PBEsol predicts that Ni3Au3Pd2 (space group C222, No. 21) has a bulk modulus of 195 GPa.
LDA gives ZnTiIrGa (space group F-43m, No. 216) a volume of 14 Å³/atom.
LDA gives Nb4Ni (space group Fmmm, No. 69) (at 12 GPa) a volume of 15 Å³/atom.
r2SCAN predicts that Tl2CdZnF6 (space group P4/mmm, No. 123) (+2.4% (001) biaxial strain) has a lowest optical phonon at the zone centre (negative if imaginary) of -44.30 cm⁻¹, a mean electronic relative permittivity of 3.102, a long-wavelength refractive index (mean over directions) of 1.761 and a birefringence (extraordinary less ordinary index) of 0.013.
optB88-vdW gives Ta2Nb2CN3 (space group Pmm2, No. 25) a density of states within about 0.2 eV of the Fermi level of 0.420 states/eV per atom.
LDA gives Ga3AlP2Sb2 (space group R3m, No. 160) a shear modulus (Hill average) of 37.88 GPa, a Young's modulus (Hill average) of 95.65 GPa, an elastic constant C11 of 119.9 GPa, an elastic constant C12 of 44.17 GPa, an elastic constant C13 of 34.02 GPa and an elastic constant C33 of 140.6 GPa.
r2SCAN gives LaYPtCu (space group Amm2) a resistivity at 300 K of 34 μΩ cm.
PBEsol gives V2MoRe (space group F-43m, No. 216) (constrained to the V2MoCr lattice) a density of states within about 0.2 eV of the Fermi level of 0.458 states/eV per atom and a mean Fermi velocity of 6.098 10⁵ m/s.